| compound | space group | case | method | remark | result |
|---|---|---|---|---|---|
| ordered Mn2Ga0.5Al0.5 | #65 | - | GGA-PBEsol | - | volume 11.2 Å³/atom |
| InYO2 | Cccm | - | MACE-MPA-0 (machine-learned potential) | without LO-TO splitting | highest zone-center phonon frequency 493 cm-1 |
| AuPd3 | #65 | - | r²SCAN | - | density of states within about 0.2 eV of the Fermi level 1.407 states/eV per atom; mean Fermi velocity 2.767 10⁵ m/s |
| RhSnTe | #14 | (010)-plane biaxial strain: -1.5% | GGA-PBEsol | - | volume 21.6 Å³/atom |
| ScMo2AlIn3 | #65 | 25% unlike-species pairs, Cmmm ordering | r²SCAN | - | density 7.548 g/cm³; mean distance to the nearest neighbour 2.786 Å; lattice constant a 5.525 Å; lattice constant b 9.963 Å; lattice constant c 9.724 Å |
| FeNi9Zn2 | #123 | (001)-plane biaxial strain: -2% | r²SCAN | - | density of states within about 0.4 eV of the Fermi level 0.728 states/eV per atom; spin polarisation near the Fermi level -49.78 %; largest spin moment on one atom 3.064 μB |
| MgV2TaO6 | #146 | - | r2SCAN-L | doubtful: it includes the strain energy of another functional's geometry | formation energy -2.71 eV/atom |
| La2CoN3 | #71 | - | optB88-vdW | - | volume 15.0 Å³/atom |